Calculated properties

compound	space group	case	method	remark	result
YSc2Ni3	P4/mmm, No. 123	(1 1 0) slab, 4.5 Å film	PET-OMat-S (machine-learned potential)	-	γ_surf 1.01 J m-2
YRu6P4	P-6m2, No. 187	neutral antisite phosphorus on the ruthenium sublattice (11-fold site), 33-atom cell, from the pure elements	LAK	doubtful: it includes the strain energy of another functional's geometry	ΔE_f 1.98 eV
BaCu2Ga5	Immm, No. 71	(0 1 0) slab, 17.7 Å film	DFT (PBEsol)	-	calculated E_gap 0.00 eV
GeSi4C2	Cm, No. 8	neutral silicon-site vacancy (site 4 of 8), 42-atom cell	r2SCAN meta-GGA	-	near-Fermi-level density of states (DOS, window half-width ≈ 0.4 eV) 0.154 states/eV per atom
La3Ta2N6	I4/mmm, No. 139	(1 0 1) slab, 4.0 Å film	r2SCAN+SOC	-	near-Fermi-level density of states (DOS, window half-width ≈ 0.2 eV) 0.485 states/eV per atom
HfV2O7	Pa-3	Ge substituting for V, 1 in 8	r2SCAN+rVV10	-	calculated largest energy gap near the Fermi level 2.855 eV; calculated energy gap between occupied and unoccupied states 0.000 eV
InGa4Bi	-	(11-20) surface slab, about 7 Å thick, with Ge for the outermost Ga	r2SCAN meta-GGA	-	calculated E_gap 0.00 eV
chalcopyrite CuAlTe2	-	gold substitutional on aluminum, 1 in 10	optB86b-vdW	doubtful: it includes the strain energy of another functional's geometry	ΔE_sub 1.51 eV
ScZr4N5	-	(110) surface slab, about 10 Å thick ({210} on the underlying cubic axes), with C for the outermost N	DFT (PBEsol)	-	workfunction 3.16 eV
KLiTlSb	R3m, No. 160	-	r2SCAN meta-GGA	-	E_f -0.49 eV per atom
PuRu2Si2	I4/mmm, No. 139	scandium substitutional on plutonium, 1 in 5	N12	-	near-Fermi-level density of states (DOS, window half-width ≈ 0.4 eV) 1.399 states/eV per atom; spin polarisation near the Fermi level 58.16 %; total spin moment m_s of the cell 19.81 μB; maximum atom-resolved spin moment 4.883 μB
NbW4Mo	C2/m	-	r2SCAN meta-GGA	-	min. internuclear distance 2.744 Å
Ga6N3P2As	C222, No. 21	selenium substitutional on phosphorus, 1 in 4	HSE06 hybrid DFT	doubtful: it includes the strain energy of another functional's geometry	ΔE_sub 0.85 eV
BaPbCa2SbBiS	I4mm, No. 107	-	rSCAN	doubtful: the cell and its end members may not have kept one structure	mixing energy relative to Ba2Ca2SbBiS and Pb2Ca2SbBiS in the I4mm structure -15.40 meV atom⁻¹
HfPt4In	P2_1/m, No. 11	-	r2SCAN meta-GGA	-	a-axis lattice constant 3.987 Å; unit-cell parameter b 5.593 Å; cell length c 9.677 Å
CaRhSb2	R3m, No. 160	cadmium substitutional on antimony (site 2 of 2), 1 in 16	BEEF-vdW	-	near-Fermi-level density of states (DOS, window half-width ≈ 0.4 eV) 0.446 states/eV per atom